S2 Ta1, atomically thin sheet, two monolayers in the same orientation, sulfur above sulfur
functional: LDA (VWN)
density of states within about 0.2 eV of the Fermi energy: 0.756 states/eV per atom

CdHgZnS3 (space group P3m1)
functional: DFT-PBE
volume: 24.5 Å^3/atom

Fe1 Ni2 Pt1 (space group Pmm2, No. 25)
functional: EAM (force field)
incompressibility: 181 GPa

Ga1 In1 Se1 Te1, atomically thin sheet, 180°-twisted bilayer, Te-on-Se stacking
functional: PBE+D3(BJ)
remark: doubtful
electron affinity (EA): 4.58 eV

DyLuPt2Bi2 (space group P-4m2), 1 + 1 superlattice
functional: DFT-r2SCAN
remark: doubtful: it includes the strain energy of another functional's geometry
heat of formation: -1.12 eV atom⁻¹

As2 Bi1 Co2 Pd2 Sb1 (space group Pmm2, No. 25), superlattice period 2 + 2
functional: WC
density of states within about 0.4 eV of the Fermi energy: 0.683 states/eV per atom

As1 Ca4 O1 P1 (space group I4mm, No. 107), superlattice period 1 + 1
functional: revPBE
orientationally averaged effective hole mass (harmonic average): 0.397 m0

Se4 Sn1 Zr1 (space group P2/m, No. 10)
functional: r2SCAN+rVV10
calculated band gap: 0.00 eV